C5Mn2SiTi4 (space group P63/mmc); r2SCAN; incompressibility: 227 GPa
GdBrF (space group P63mc), (21-30) surface; r2SCAN+rVV10; surface energy: 0.3 J/m2
FeMo3S8 (space group Pm); r2SCAN; formation enthalpy: -0.8 eV atom⁻¹
IrSbTe4 (space group P21/c); r2SCAN+rVV10; calculated band-gap energy: 0.4 eV
LuCoC (space group P42/mmc); PBEsol (remark: the magnetic order is undecided); largest atom-resolved magnetic moment: 0.39 μ_B; volume magnetization μ0M: 0.00 T; absolute value of the spin polarization at EF: 0.00 %; energy change from FM to the most stable non-FM ordering: -3 meV per magnetic atom
Cu2AsF (space group P-1); r2SCAN+rVV10; net spin moment: 0.0 Bohr magnetons per atom
Al2Fe2H12Na (space group P-4m2); r2SCAN; crystallographic density Dx: 2.20 g/cm3; decomposition energy (negative if stable): 245 meV/atom; cohesive energy Ec: 2.58 eV atom⁻¹; Fermi-level density of states: 0.10 per eV per atom
CsFe2P4 (space group I4/mmm); PBEsol; incompressibility: 99 GPa
Cu2MoTe5 (space group P1); r2SCAN+rVV10; formation enthalpy: -0.1 eV atom⁻¹
CuN8Ti4Zn3 (space group P1); r2SCAN; largest atom-resolved magnetic moment: 0.41 μ_B; volume magnetization μ0M: 0.00 T; energy change from FM to the most stable non-FM ordering: -39 meV per magnetic atom
AsO6Sc3 (space group P21/c); r2SCAN+rVV10; net spin moment: 0.0 Bohr magnetons per atom
LuBiSnO6 (space group P-1); r2SCAN+rVV10; calculated min. direct gap: 0.87 eV
Fe2GeSc (space group P63/mmc); r2SCAN; net spin moment: 1.1 Bohr magnetons per atom
H5In2O10Tl3 (space group Pnma); r2SCAN+rVV10; shear modulus μ: 36 GPa; modulus of elasticity in tension: 98 GPa
tetragonal O2Zr; r2SCAN; crystallographic density Dx: 6.04 g/cm3; cohesive energy Ec: 7.51 eV atom⁻¹ [measured: density 6.09 g/cm³ (tetragonal, ceramic, Y2O3-stabilised); O2Zr (monoclinic, P21/c): cohesive energy 7.562 eV per atom (0 K)]
F6In2Si (space group Fm-3m); r2SCAN+rVV10; formation enthalpy: -2.8 eV atom⁻¹